DFT-r2SCAN run on Zr4AlN2 [Cmcm] finished: r2SCAN resistivity of a square wire of width 8 nm at 300 K = 37.4 micro-ohm cm
r²SCAN+rVV10 run on BaSi7P10 [P1] finished: volumetric mass density = 2.91 g cm⁻³, energy relative to competing phases = -42 meV per atom, cohesive energy per atom = 4.34 eV atom⁻¹
r²SCAN with independent particles and HSE06's gap, at long wavelengths run on magnesium zinc sulfide Mg2ZnS3 [Cc] finished: long-wavelength birefringence in the independent-particle approximation = 0.005, independent-particle refractive index in the long-wavelength limit = 2.07
DFT-r2SCAN run on CdSi2O5 [Pbam] finished: shear modulus G = 110 GPa, elastic modulus = 284 GPa